DFT results

| Formula | Space group | Method | Result | lab value |
|---|---|---|---|---|
| TlZnGaO4 | R3m | r2SCAN | D$_{calc}$ 7.81 g/cm³; E$_{hull}$ (compound itself excluded from the hull) 32 meV/atom | - |
| ruthenium tetraphosphide | C222$_1$ | r2SCAN+rVV10 | D$_{calc}$ 4.84 g/cm³; E$_{hull}$ (compound itself excluded from the hull) 35 meV/atom; atomization energy per atom 4.68 eV/atom | RuP4 (r (CdP4 type), P21/c): density = 4.86 g/cm³ (298 K, X-ray density) |
| Sr2MgSb2 | Cmc21 | PBE | net spin moment 0.00 μ_B/atom | - |
| lithium bifluoride | P3$_2$21 | HSE06 | formation energy per atom -2.39 eV/atom | LiHF2 (R-3m): formation enthalpy = -225.22 kcal/mol (298 K) |
| Ce$_2$Sb | I4/mmm | r2SCAN | net spin moment 1.07 μ_B/atom | - |
| Fe2O(AsO4) | C2/m | r2SCAN | mean atomic volume 12.9 Å^3/atom | - |
| vanadium diiodide | Pnma | r2SCAN+rVV10 | D$_{calc}$ 5.35 g/cm³; atomization energy per atom 3.43 eV/atom | VI2 (P-3m1): density = 5.25 g/cm³ (X-ray density), cohesive energy = 3.4 eV per atom (heats of formation) |
| Mo$_4$CrB$_{14}$ | R$\bar{3}$m | PBE | net spin moment 0.00 μ_B/atom | - |